Simulation summary

Crystal	Symmetry	Case	Functional	Theoretical bandgap energy [eV]
monoclinic AlNbO4	C2/m	-0.8% uniaxial strain along [010]	r2SCAN+rVV10	4.0